Calculated properties

Q: What does r2SCAN+rVV10 give for Bi2Si3O9 [P6_3/m]?
A: The density is 5.68 g/cm³, the energy above competing phases is 3 meV/atom and the cohesive energy is 5.72 eV/atom.

Task: estimate the r2SCAN meta-GGA result for Zn2Zr4O [P4/mmm].
Answer: density 7.00 g/cm³, energy above competing phases 55 meV/atom, cohesive energy 5.06 eV/atom and states at Fermi level 0.50 per eV per atom